Calculated properties

With rev-vdW-DF2, we obtain for the band of the Si-O stretch of OH bonded to Si (mixed with the bend of OH bonded to Si; motion of the slab's own bonds; the lower in wavenumber of 2 such; one mode per cell) at the reacting site before the step Ga-O-H* + HfCl4 → Ga-O-HfCl3* + HCl (earlier: GaMe3 binds at O-H and loses Me as CH4, then H2O replaces the grafted group's Me with OH, releasing CH4 (twice)) on α-cristobalite SiO2(101) with 4.9 single silanols per nm² (1.6 nm² cell) (remark: not checked against measurements) a surface-normal component of the infrared intensity per cell of 6.9 km/mol.
Calculations on a free-standing Hf0.5Zr0.5O2 slab (parent phase: polar orthorhombic Pca21, orientation: (011), cation layers: 8) (P along c, Hf and Zr ordered on alternate planes, F substituted for 2 O per 37 Å² on each face, 2 F per O removed) with r2SCAN on r2SCAN+rVV10 geometries (remark: not checked against measurements; includes the effect of the field from its faces' net charge; the bare film is only metastable) yield a reaction energy ΔE_r of the pristine film with HF, releasing H2O, per O replaced by 2 F (negative if favourable) of -2.457 eV.
Calculations on B adsorbed on Ru(10-11) (B at its most stable site, 1.5 atoms/nm²) with r2SCAN+rVV10 on rescaled rev-vdW-DF2 geometries (remark: the same calculation in rev-vdW-DF2 missed its lab check on pure metals) yield an adsorption energy of B relative to gas-phase BH3 − 3/2 H2 (negative = exothermic) of -2.36 eV.
Calculations on a substitutional F impurity at the O site neighboring a substitutional Mg impurity at the Hf site in o-HfO2 (#29) (charge 0, spin 1/2, on the O site with 3 Hf at a mean 2.10 Å, about C1 symmetry, nucleus: Hf with 7 O at 2.02 to 2.24 Å, 2.24 Å from the atom with the most spin) with DD-PBE0 on HSE06 geometries (remark: this charge is never the stable one; the electron may be partly the host's own; the isotropic part lacks core polarization) yield an isotropic hyperfine coupling constant of ¹⁷⁷Hf of -15.4 MHz and a dipolar ¹⁷⁷Hf hyperfine coupling constant T (A∥ = a_iso + 2T) of 0.31 MHz.
With ωB97M-V/SMD//B3LYP-D4, we obtain for the first transition state (TS1) along the pathway by which H3PO4 breaks the Al–N bond of Al(NH2)2(NH3)-NHAl(NH2)2(NH3) (a cluster representing AlN) in water (3 further explicit waters, etchant at 1 mol/L, a path on which the metal first binds the new group; at this point: Al-O forms) an Al-N WBO (bond to leaving group) of 0.48, an intrinsic atomic orbital partial charge on the central aluminum atom of 1.44 e, an IAO-derived partial atomic charge on the N being displaced of -1.01 e and a bond order (Wiberg) of the nascent Al–O bond of 0.08.
Calculations on an O atom (bonded to 2 In and 1 Ga; 3.72 Å from the defect) at interstitial H (charge +1; as a hydroxyl; nearest metals Ga at 2.5 Å, In at 2.5 Å, In at 2.6 Å, In at 2.6 Å and In at 3.1 Å) in a-In-Ga-O (cation ratio In:Ga = 3:1) with HSE06 on r2SCAN geometries (remark: such values missed their lab check; a learned potential made the glass) yield a ¹⁷O quadrupolar coupling constant C_Q of 4.54 MHz.
Calculations on lanthanum interstitial in amorphous MgAl2O4 (ε_F = E_g/2, referenced to the VBM) with r2SCAN+rVV10 on r2SCAN geometries (remark: not checked against measurements; a learned potential made the glass) yield a stable charge state q of 3 e.
Calculations on an O atom (bonded to 4 Zn at 1.94 to 2.12 Å) in a-Ga-Zn-O (cation ratio Ga:Zn = 1:5) (defect-free, melt-quenched sample 7) with LAK on r2SCAN geometries (remark: such values missed their lab check; a learned potential made the glass) yield a ¹⁷O quadrupolar coupling constant C_Q of -2.27 MHz.
Calculations on a C atom (in C3NiO3; bonded to O and Ni) of the adsorbed product of the step Ni(CO)4 → Ni(CO)3* + CO* on bare Rh(111) (coverage 1.01 per nm²) with PBEsol ΔSCF on r2SCAN+rVV10 geometries (remark: not checked against measurements; the product may have lower forms) yield a C 1s BE shift (adsorbate-free surface WF added, ref. C bound to O and Ni in Ni(CO)4 gas) of -2.81 eV.
Calculations on cleavage of the Hf–N(CH3)2 bond in adsorbed Hf(N(CH3)2)(NH2), yielding Hf(NH2)* + N(CH3)2*, on Hf/N-terminated HfN(100) with harmonic transition-state theory on rev-vdW-DF2 (remark: this method missed its lab check on barriers) yield a decadic logarithm of the forward rate coefficient in s⁻¹ at 200 °C of -5.1, a decadic logarithm of the forward rate coefficient in s⁻¹ at 300 °C of -1.9, a decadic logarithm of the forward rate coefficient in s⁻¹ at 400 °C of 0.3 and a log10 k_b (s⁻¹ per site, unit coverages) at 300 °C of 7.8.
Calculations on interstitial H near the interface of SiO2 on Si(001) (model 2) (7.0 Å into the Si from interface 2, bonded to 2 Si at charge +1, bonded to 1 Si at charge -1, Fermi level at the VBM of Si, against H2 molecules) with DFT-HSE06 (remark: one site in one model; its depth differs with its charge; not checked against measurements) yield a formation energy of the defect with charge q = -1 of 2.37 eV.
Calculations on a suspended 1.15 nm diameter [2-1-10]-oriented nanowire of trigonal Ta2N (#164) (24 atoms/cell, cell formula Ta16N8) with DFT-r2SCAN (remark: this method missed its lab check on elements' work functions; magnetic here, unlike the bulk, perhaps spuriously) yield a WF of 4.28 eV.